Simulation summary

Calculations on Ag7AuAl2Sb [Cm] with WC (remark: doubtful: it includes the strain energy of another functional's geometry) yield a formation energy of -0.07 eV per atom. With MACE-MPA-0 (machine-learned potential), we obtain for Pd7In [I4/mmm] a formation energy of -0.23 eV per atom. Calculations on As2S2Se [Immm] with GGA-PBEsol yield a formation energy of -0.05 eV per atom. Calculations on Ta5WMn4 [P4/mmm] with optB88-vdW (remark: doubtful: it includes the strain energy of another functional's geometry) yield a formation energy of -0.22 eV per atom. With PET-OMAD-S (machine-learned potential), we obtain for Sn3Zn3Se4Te2 [P3m1] a formation energy of -0.31 eV per atom. Calculations on NbW4Mo5 [P4/mmm] with HSE yield a formation energy of -0.05 eV per atom. Calculations on CoPdGeSi3 [R3m] with LDA (remark: doubtful: it includes the strain energy of another functional's geometry) yield a formation energy of -0.37 eV per atom. Calculations on NbSn2PtS8 [P2/m] with MS1 (remark: doubtful: it includes the strain energy of another functional's geometry) yield a formation energy of -0.46 eV per atom. As measured, HNiO2 (phase not stated) has a formation enthalpy of -391.2 kJ/mol (298 K). With r²SCAN+rVV10, we obtain for HNiO2 [Pmn21] a formation energy of -1.05 eV per atom. Calculations on Ca3Ag4In2 [C2/m] with GGA-PBEsol yield a formation energy of -0.34 eV per atom. Calculations on SrTaAsO6 [P312] with GGA-PBEsol yield a formation energy of -2.44 eV per atom. With r²SCAN, we obtain for lead diselenide [Pbcn] a formation energy of -0.34 eV per atom.